Q: What does DFT-r2SCAN give for AgCsO₂ [Cmcm, No. 63]?
A: The magnetic moment per atom is 0.0 μB/atom.

Task: estimate the DFT-r2SCAN result for BaCo₂KO₆ [Pmc2₁, No. 26].
Answer: magnetic moment per atom 0.0 μB/atom